Computed values

formula	symmetry	functional	remark	result
Sc2Co3Fe	P6_3/mmc	DFT (PBEsol)	doubtful	near-Fermi-level density of states (DOS, window half-width ≈ 0.4 eV) 1.123 states/eV per atom
Zr2Nb4Mo2Si3Ge	C2	DFT (PBEsol)	-	near-Fermi-level density of states (DOS, window half-width ≈ 0.4 eV) 0.729 states/eV per atom
Ti3ReSe8	P-3m1	BEEF-vdW	-	near-Fermi-level density of states (DOS, window half-width ≈ 0.4 eV) 0.545 states/eV per atom; spin polarisation near the Fermi level 19.26 %; largest on-site spin moment 0.689 μB
dicobalt germanide	Pnma	DFT (PBEsol)	-	near-Fermi-level density of states (DOS, window half-width ≈ 0.4 eV) 1.077 states/eV per atom; spin polarisation near the Fermi level -23.22 %; largest on-site spin moment 0.645 μB